First-principles data

GW (G0W0 from r²SCAN) gives the Ga<sub>Mo</sub> defect in tetragonal BaMoO<sub>4</sub> (25% Ga) a calculated widest band gap in the vicinity of the Fermi level of 3.465 eV and a calculated energy separation between the highest filled and lowest empty states of 1.300 eV. When undoped BaMoO4 (scheelite, I41/a) is measured, the optical gap is 4.3 eV (powder, solid-state synthesis at 900 C, crystallite size 154 nm, UV-Vis absorption).

DFT (PBEsol) gives a (11-20)-oriented surface of Cd<sub>2</sub>Zn<sub>2</sub>S<sub>3</sub>Te (R3m) (10.1 Å film) a calculated bandgap of 1.28 eV.

DFT (r2SCAN) predicts that the Na<sub>V</sub> defect in trirutile Ta<sub>2</sub>VO<sub>6</sub> (1 in 4) (remark: not the ground state) has a calculated widest band gap in the vicinity of the Fermi level of 1.884 eV and a calculated energy separation between the highest filled and lowest empty states of 0.000 eV.

DFT (r2SCAN) gives the Pt<sub>In</sub> (q = 0) defect (site 2 of 2) in Ti<sub>12</sub>PtIn<sub>3</sub> (P4/mmm) (32-atom cell) an average nearest-neighbor outward relaxation at the defect site of -0.052 Å and a max. displacement of host atoms of 0.103 Å.

DFT-LDA gives a (0001)-oriented surface of Ti<sub>2</sub>Ni<sub>2</sub>Zn<sub>3</sub> (R-3m) (12.4 Å film) (remark: doubtful: it includes the strain energy of another functional's geometry) a surface energy σ of 1.52 J/m2.

optB86b-vdW gives the V<sub>O</sub> (q = 0) defect (site 3 of 4) in HBiSe<sub>2</sub>O<sub>6</sub> (Cmc2<sub>1</sub>) (60-atom cell, from the pure elements) (remark: doubtful: it includes the strain energy of another functional's geometry) a formation energy E<sub>f</sub> of 2.45 eV.

EV93 gives the v<sub>C</sub> (q = 0) defect (next to 5 Ta and 1 Ti) in Ta<sub>3</sub>TiVC<sub>5</sub> (I4mm) (50-atom cell) an electronic DOS in a window of about ±0.4 eV centered on the Fermi energy of 0.392 states/eV per atom.

DFT (PBEsol) gives a (100)-oriented surface of ordered InP<sub>0.5</sub>As<sub>0.5</sub> (Pmn2<sub>1</sub>) (10.6 Å film) a calculated minimum direct band gap of 0.861 eV.

BEEF-vdW predicts that the Si<sub>Ge</sub> defect in LaTaGe (P4/nmm) (1 in 8) has an electronic DOS in a window of about ±0.4 eV centered on the Fermi energy of 0.761 states/eV per atom.

G0W0+BSE predicts that TeO<sub>2</sub> (Pmc2<sub>1</sub>) has a R at 589 nm of 15.97 % and a real refractive index (589 nm) of 2.331. Measurements on TeO2 (P41212) find a refractive index of 2.26 (at 633 nm).

DFT-LDA predicts that Zr<sub>5</sub>NbPt<sub>2</sub> (P-4m2) has an electronic DOS in a window of about ±0.4 eV centered on the Fermi energy of 1.006 states/eV per atom.

DFT (PBEsol) predicts that Zr<sub>3</sub>MoHf<sub>2</sub>Ta<sub>2</sub>C<sub>4</sub>N<sub>4</sub> (C2/m) has an average volume per atom of 11.4 A^3/atom.